Computed values

amorphous InGaZnO4 of low density (4.75 g/cm³), In atom (bonded to 5 O at 2.01 to 2.34 Å), defect-free, quenched sample 6
functional: HSE06 on r2SCAN geometries
remark: such values missed their lab check, which had only other elements; a learned potential made the glass
indium-115 quadrupolar coupling C_Q: -234 MHz